First-principles data

Within r2SCAN+rVV10, ThOCl2 in P2_1/m is found to have a calculated band gap E_g of 4.52 eV.

Within PBEsol, Li3Ti2O5 in C2/m is found to have a calculated band gap E_g of 0.00 eV.

Within r2SCAN+rVV10, TlSiH2Cl in P21/m is found to have a calculated band gap E_g of 2.61 eV.

Within HSE06, AlSnO3 in P-31m is found to have a calculated band gap E_g of 3.55 eV.

Li2TaSbO6 in R3 was studied in DD-r2SCANH with spin-orbit coupling, where its calculated band gap E_g equals 5.93 eV.

KTl2NbTe4 in I-42m was studied in HSE06, where its calculated band gap E_g equals 1.80 eV.

Within HSE06, dicesium cerium hexachloride in P-3m1 is found to have a calculated band gap E_g of 3.21 eV.

Within r2SCAN, Cs2CdZrSe4 in Fddd is found to have a calculated band gap E_g of 2.92 eV.